Mg2CrGa3 [Cmcm, orthorhombic] by r2SCAN → largest site-resolved magnetic moment 2.92 μB, μ_0M_s 0.00 T, magnitude of the spin polarization at the Fermi level 0.00 %, ferromagnetic stabilization energy relative to the lowest competing magnetic order -342 meV per magnetic atom
Ho2GeBr2 [R-3m, rhombohedral] by DEVSIM, from AMSET on HSE06's bands (remark: with a gap too narrow to bar tunnelling) → Ion (n-type FET) 566 μA/μm
Sb2Te2S [R-3m], temperature: 600, bands: hse06 by Boltzmann transport at a constant relaxation time (r2SCAN's bands fitted to HSE06's, with spin-orbit coupling) → undoped Seebeck coefficient at 600 K 33 μV/K
Pd4Ag3 [Immm, orthorhombic] by r2SCAN, from the Fermi surface → mean plasma energy ħω_p 5.42 eV
KAgGeF6 [P312, trigonal] by HSE06 with spin-orbit coupling → calculated band gap Eg 4.82 eV
BiScTeO6 [P-31c] by strained cells' stresses (r2SCAN+rVV10) → AMSET input longitudinal modulus 229 GPa
CaGdPt4 [F-43m, cubic] by r2SCAN (remark: the magnetic order is undecided) → magnetic moment 1.20 μ_B/atom
SrZrO3(101) [Cmcm, orthorhombic] by r2SCAN → surface energy per unit area 1.32 J/m^2